Calculated properties

* FeAl6 [Cmcm, No. 63], substitutional platinum on the iron site, 1 in 4: WC (remark: doubtful: it includes the strain energy of another functional's geometry) energy of substitution -0.51 eV
* La2Pd2Au3 [C2/m], (001) surface, 6.7 Å film: DFT-LDA (remark: doubtful) mean density of states in a window of roughly ±0.2 eV centred on E_F 0.804 states/eV per atom
* YHfSb, thin film exposing the (100) face, about 8 Å thick (on the ordered crystal's own axes), with Lu for the outermost Y: DFT-LDA electron work function 4.09 eV
* YSc2N [R-3m, No. 166]: SevenNet-0 (machine-learned potential) elastic modulus C44 14.58 GPa, Voigt-Reuss-Hill Poisson ratio ν_VRH 0.356, v_L (polycrystal) 5.427 km/s, speed of sound (shear waves, polycrystal) 2.563 km/s, θ_D^el 319.0 K
* K2SrBe2F8 [R-3m, No. 166], substitutional magnesium on the beryllium site, 1 in 8: HSE06 hybrid DFT energy of substitution 0.57 eV
* Hf2MoPd [P4/mmm, No. 123]: r2SCAN meta-GGA mean density of states in a window of roughly ±0.4 eV centred on E_F 0.641 states/eV per atom
* NiFe2Se4 [C2/m, No. 12], (001)-oriented surface, 15.6 Å film: N12 (remark: doubtful: it includes the strain energy of another functional's geometry) specific surface energy 1.24 J m⁻²
* InGaCl6, sheet: HSE06 hybrid DFT (remark: doubtful: the cell and its end members may not have kept one structure) enthalpy of mixing from the two-dimensional end members InCl3 and GaCl3 of the same structure type 4.546 meV/atom
* KNa3Cu4S4 [C2/m]: HSE06 hybrid DFT heat of formation -0.79 eV/atom
* HfVSn2O8 [Immm, No. 71]: r2SCAN meta-GGA bulk elastic modulus 221 GPa
* ordered CdSnP1.5Sb0.5 [C2, No. 5]: r2SCAN meta-GGA average distance between Sn and its 4 nearest neighbours 2.602 Å
* Ag2TeS [Cmc21]: PET-MAD-S 1.6 (machine-learned potential) bulk elastic modulus 41 GPa
* Zr3RuRh2 [P-3m1, No. 164], (10-10)-oriented surface, 4.0 Å film: r2SCAN meta-GGA avg. NN distance r_NN 2.575 Å, z_max − z_min of the slab's atomic positions 2.628 Å, shortest interatomic distance 2.478 Å
* NaCl-type tin selenide, substitutional iodine on the selenium site, 1 in 16: HSE06 hybrid DFT calculated occupied-unoccupied gap 0.000 eV
* paramontroseite vanadium dioxide [Pnma, No. 62], (100)-oriented surface, 13.9 Å film: HSE06 hybrid DFT net spin moment 0.33 μB per atom
* BeZn2Te3, (100) film, about 8 Å thick ({110} on the underlying cubic axes), with Se for the outermost Te: r2SCAN meta-GGA calculated bandgap 2.19 eV